First-principles data

crystal  symmetry  case  theory  remark  result
CaZr2Ir2  Fmmm  -  BEEF-vdW  -  DOS near E_F (about ±0.4 eV) 0.670 states/eV per atom
Co12MoNb2Ta  #107  neutral vacancy on the Nb sublattice (site 1 of 2), 32-atom supercell  r²SCAN  doubtful: the cells may be in different spin or electronic states, so their differences needn't come from the stated change  DOS near E_F (about ±0.4 eV) 0.707 states/eV per atom
zirconium monosulfide  #129  P-on-S substitution, 1 in every 16 substituted  TM  -  DOS near E_F (about ±0.4 eV) 0.590 states/eV per atom
Nb2WSi6  C222  Al substituting for Si (next to 2 Nb, 9 Si and 3 W), 16.7% Al  HSE  -  DOS near E_F (about ±0.4 eV) 0.255 states/eV per atom
NiAs-type aluminium phosphide  #194  -  rMS-RPBEl  -  DOS near E_F (about ±0.4 eV) 0.144 states/eV per atom
La2ZrRh4Sb3  P-4m2  neutral La vacancy, 30-atom cell  GGA-PBEsol  -  DOS near E_F (about ±0.4 eV) 0.712 states/eV per atom
InTi5  #189  -  DFT-LDA  -  DOS near E_F (about ±0.4 eV) 1.259 states/eV per atom
Cu2NbZn3  #123  -  HSE  -  DOS near E_F (about ±0.4 eV) 0.294 states/eV per atom
Mo2NbV5  #139  neutral antisite Nb on the vanadium sublattice (next to 8 V), 32-atom supercell  HSE  -  DOS near E_F (about ±0.4 eV) 1.059 states/eV per atom
CHfNNb  #156  -  BEEF-vdW  -  DOS near E_F (about ±0.4 eV) 0.342 states/eV per atom
AlAsC2Nb4  #187  neutral antisite As on the Nb sublattice (site 2 of 2), 32-atom supercell  SG4  -  DOS near E_F (about ±0.4 eV) 0.398 states/eV per atom
BiIn2Ni2  #156  Pb-on-Bi substitution, 1 in every 6 substituted  r²SCAN  -  DOS near E_F (about ±0.4 eV) 0.467 states/eV per atom
Co3Cu5  #166  -  AM05  -  DOS near E_F (about ±0.4 eV) 0.859 states/eV per atom; degree of spin polarisation around E_F -59.42 %; maximum atom-resolved spin moment 1.583 μB
Al6CuNiPt2  #8  Au-on-Pt substitution (next to 8 Al, 2 Cu and 1 Pt), 1 in every 6 substituted  MS-PBEl  -  DOS near E_F (about ±0.4 eV) 0.203 states/eV per atom
CaNiSb2  #129  -  DFT-LDA  -  DOS near E_F (about ±0.4 eV) 0.584 states/eV per atom
MgCu2In  P63/mmc  -  SG4  -  DOS near E_F (about ±0.4 eV) 0.286 states/eV per atom
Al5Nb3  #123  Ge-on-Al substitution (next to 6 Al and 6 Nb), 1 in every 20 substituted  WC  -  DOS near E_F (about ±0.4 eV) 0.470 states/eV per atom
Co2CuRu  #123  -  BEEF-vdW  -  DOS near E_F (about ±0.4 eV) 1.087 states/eV per atom; degree of spin polarisation around E_F -35.39 %; maximum atom-resolved spin moment 1.694 μB
Be17Hf2  #166  neutral vacancy on the Hf sublattice, 38-atom supercell  optB86b-vdW  -  DOS near E_F (about ±0.4 eV) 0.181 states/eV per atom
ordered Hf0.5Zr0.5N  #59  Nb-on-Hf substitution, 1 in every 8 substituted  r²SCAN  -  DOS near E_F (about ±0.4 eV) 0.260 states/eV per atom
Ti4GaC2Se  P-6m2  -  mBEEF  -  DOS near E_F (about ±0.4 eV) 0.324 states/eV per atom
CoMnRhSi  #216  Ni-on-Co substitution, 1 in every 8 substituted  r²SCAN  -  DOS near E_F (about ±0.4 eV) 0.240 states/eV per atom; degree of spin polarisation around E_F 79.30 %; cell spin magnetic moment 41 μB; maximum atom-resolved spin moment 3.601 μB
CCeMo2Si2  #123  As-on-Si substitution, 1 in every 8 substituted  optB86b-vdW  -  DOS near E_F (about ±0.4 eV) 1.540 states/eV per atom
Ni2P2U  #139  neutral vacancy on the P sublattice, 25-atom supercell  r²SCAN  -  DOS near E_F (about ±0.4 eV) 0.852 states/eV per atom; degree of spin polarisation around E_F 43.30 %; cell spin magnetic moment 11.56 μB; maximum atom-resolved spin moment 2.100 μB
Fe4Ni3Rh  #51  -  GGA-PBEsol  -  DOS near E_F (about ±0.4 eV) 1.141 states/eV per atom; degree of spin polarisation around E_F -8.75 %; maximum atom-resolved spin moment 2.588 μB
Ni2Si2Zr  #139  Zn-on-Si substitution, 1 in every 10 substituted  HSE  -  DOS near E_F (about ±0.4 eV) 0.428 states/eV per atom
Al3Rh  #63  -  DFT-LDA  -  DOS near E_F (about ±0.4 eV) 0.216 states/eV per atom
A15 Nb3Si  #223  Mn-on-Si substitution, Mn doping level: 12.5%  GGA-PBEsol  -  DOS near E_F (about ±0.4 eV) 0.946 states/eV per atom
Co3Ru3TaTi  #6  -  r²SCAN  -  DOS near E_F (about ±0.4 eV) 1.151 states/eV per atom; mixing energy relative to TaTiCo6 and TaTiRu6 in the Pmm2 structure 75.67 meV atom⁻¹
Ba4Ca5Sr4  #2  -  r²SCAN  -  DOS near E_F (about ±0.4 eV) 1.391 states/eV per atom
Ga2NV3  #213  P-on-N substitution, 1 in every 4 substituted  HSE  -  DOS near E_F (about ±0.4 eV) 0.421 states/eV per atom
Ag2Al3Cu2  #160  neutral vacancy on the Cu sublattice (next to 6 Al and 6 Cu), 28-atom supercell  MS-PBEl  -  DOS near E_F (about ±0.4 eV) 0.289 states/eV per atom